Simulation summary

Ti₂Ni₂Zn₃ in R3̄m, Pt dopant on a Ni site, 1 out of 8
functional: PET-OMat-S (machine-learned potential)
substitutional energy: -0.92 eV

CdGa4Sb4Se in Cm, Sn substituting for Sb (site 2 of 4), 1 in 12
functional: GAM
substitutional energy: 0.86 eV

A15 V₃Ir, Ge dopant on an Ir site, 1 out of 8
functional: PET-OMat-S (machine-learned potential)
substitutional energy: 0.78 eV

hexagonal Ni₃In, Fe dopant on a Ni site, 1 out of 18
functional: SOGGA
remark: doubtful: it includes the strain energy of another functional's geometry
substitutional energy: 0.25 eV

CeRh₂Si₂ in I4/mmm, Ag dopant on a Rh site, 1 out of 10
functional: DFT-r2SCAN
remark: doubtful: it includes the strain energy of another functional's geometry
substitutional energy: 2.46 eV

SrWO₄ in C2/c, Pb dopant on a Sr site, 1 out of 4
functional: r2SCAN+rVV10
substitutional energy: 4.87 eV

Al₇P₂As₅ in I4̄m2, Zn dopant on an Al site (site 2 of 4), 1 out of 14
functional: DFT-PBEsol
substitutional energy: 1.34 eV

VMo₃Ge₅Si₃ in Pm, Sb dopant on a Ge site (site 1 of 5), 1 out of 10
functional: rev-vdW-DF2
remark: doubtful: it includes the strain energy of another functional's geometry
substitutional energy: 0.65 eV

W₃Mo₃Pt₂ in P4mm, Ga dopant on a Pt site (next to 4 Mo and 8 W), 1 out of 8
functional: DFT-PBEsol
substitutional energy: 0.46 eV

Ga3AlAs2Sb2 in Pm, In substituting for Ga (site 3 of 3), 1 in 12
functional: SCAN+rVV10
remark: doubtful: it includes the strain energy of another functional's geometry
substitutional energy: 0.33 eV

Ti₇Al in Fm3̄m, Ga dopant on an Al site, 1 out of 4
functional: DFT (LDA)
remark: doubtful: it includes the strain energy of another functional's geometry
substitutional energy: -0.30 eV

MoSi2-type Au2Al in I4/mmm, Ga substituting for Al, 1 in 16
functional: r2SCAN+SOC
remark: doubtful: it includes the strain energy of another functional's geometry
substitutional energy: 0.84 eV